Calculated properties

## CoNiSn₄ (P4/mmm, No. 123)
r2SCAN+rVV10 results
density of states within about 0.2 eV of the Fermi energy: 0.308 states/eV per atom

## hexagonal close-packed Rh
DFT-LDA results
density of states within about 0.2 eV of the Fermi energy: 1.546 states/eV per atom
average Fermi velocity: 4.291 10⁵ m/s

## PtNi₃ (C2/m, No. 12), under uniaxial strain of +2% in the [010] direction, other dimensions fixed
DFT (PBE) results
density of states within about 0.2 eV of the Fermi energy: 1.642 states/eV per atom
spin polarisation in the vicinity of the Fermi level: -69.98 %
largest atomic spin magnetic moment: 0.708 Bohr magnetons
E_strained − E_unstrained: 4.340 meV per atom
uniaxial tensile stress (negative in compression): 5.772 GPa

## NbW₂S₅Se, sheet, -3% uniaxial strain along the shortest lattice vector
GFN1-xTB (tight binding) results
density of states within about 0.2 eV of the Fermi energy: 0.670 states/eV per atom
E_strained − E_unstrained: 8.435 meV per atom
uniaxial membrane stress (negative in compression): -2.961 N/m

## Hf₂SiGe (Pmmm, No. 47)
PW91 results
density of states within about 0.2 eV of the Fermi energy: 0.439 states/eV per atom

## NiAgIn (P3m1, No. 156)
DFT (PBEsol) results
density of states within about 0.2 eV of the Fermi energy: 0.486 states/eV per atom

## α-MnTe
DFT (PBEsol) results
remark: doubtful
density of states within about 0.2 eV of the Fermi energy: 0.161 states/eV per atom

## Ti₃V₂CN₄ (R3m, No. 160), at 12 gigapascals
RPBE results
density of states within about 0.2 eV of the Fermi energy: 0.468 states/eV per atom